clean (111) facet of Ir, tetrakis(dimethylamido)hafnium adsorbed on a full inhibitor layer of (dimethylamino)trimethylsilane (bound by SiMe3(NMe2) → SiC5H14N* + ½ H2; 1.9 per nm²), less one molecule per cell,, 1.59 nm² periodic slab model by r²SCAN+rVV10 => shortest distance from the molecule's N to the surface's Ir 2.14 Å, shortest distance from the molecule's Hf to the surface's Ir 2.74 Å, height of the precursor's Hf above the undisturbed layer's top heavy atom -2.3 Å, net Bader charge of the adsorbed molecule 0.31 e